Simulation summary

trigonal NaCu4S3O (No. 156) | SCAN | density of states within about 0.4 eV of the Fermi energy 0.283 states/eV per atom
In2Ga6As6BiP (Imm2) | GGA-PBEsol | ΔH_f -0.20 eV/atom
rhombohedral InCu3O2 (No. 166) | PBEsol+D3(BJ) | density of states within about 0.2 eV of the Fermi energy 0.076 states/eV per atom
AgTaS3 (Cmcm), neutral S vacancy (10-fold site), 30-atom cell, from the pure elements | GGA-PBE | defect formation energy 1.69 eV
orthorhombic ordered ZnS0.6Se0.2Te0.2 (No. 44), (010)-oriented surface, 7.9-Å-thick slab | PET-OMAD-S+D3(BJ) (machine-learned potential) | surface energy 0.67 J/m^2
ilmenite CdSnO3 (No. 148) | MS2 (remark: doubtful: it includes the strain energy of another functional's geometry) | ΔH_f -1.51 eV/atom
AuAl, slab model of the (001) surface, thickness of about 12 Å, with substitution of the outermost Al by Sn | WC | calculated VBM–CBM gap 0.00 eV
Ge7Si5 (R3) | GFN1-xTB (tight binding) | single-crystal elastic constant C13 40.55 GPa | single-crystal elastic constant C33 143.9 GPa | single-crystal elastic constant C44 29.10 GPa | polycrystalline Poisson's ratio ν (Hill average) 0.286 | hardness (Vickers, empirical estimate) 5.627 GPa
monoclinic RuNiGe2 (No. 4), (100)-oriented surface, 9.5-Å-thick slab | GGA-PBE | mean distance to the closest neighbouring atom 2.431 Å | geometric slab thickness excluding atomic radii 8.149 Å | smallest interatomic separation 2.377 Å
GaSe, nanosheet, +2% in-plane biaxial strain | PBE+D3 | VBM depth below vacuum 5.78 eV
MoAs2 (C2/m), Ta substituting for Mo, 8.33% Ta | GGA-PBEsol | a-axis length 9.072 Å | lattice constant b 3.290 Å | c lattice constant 7.689 Å | average distance from the impurity site to the 11 nearest atoms 2.803 Å | relative change in mean atomic volume 0.605 %
Au3CuSn4 (C2/m), (100) surface, 5.4 Å film | GGA-PBEsol | electron work function 4.57 eV